Computed values

With r²SCAN+D4, we obtain for Ac3BiTe6 (R-3c) a magnetic moment per atom of 0.00 μB/atom.